DFT results

At the AM05 level, B4C (Cm) shows a longitudinal sound velocity of 14.1 km s⁻¹, a transverse sound velocity v<sub>t</sub> of 8.77 km s⁻¹ and a T<sub>D</sub> of 1485 K. Measurements on B4C (R-3m) find a longitudinal speed of sound of 14.03 km/s (ceramic, 298 K, ultrasonic), a transverse speed of sound of 8.75 km/s (ceramic, hot pressed, 97% purity, 99% dense, average of seven samples, ultrasonic pulse-echo) and a Debye temperature of 1370 K (calorimetric). According to RPBE, NaH3Se2O6 (P21/c) (remark: it relaxed far from the starting structure) has a cell length a of 6.078 Å, a unit-cell parameter b of 5.705 Å, a c-axis lattice parameter of 11.921 Å and an angle β between lattice vectors a and c of 116.66 deg.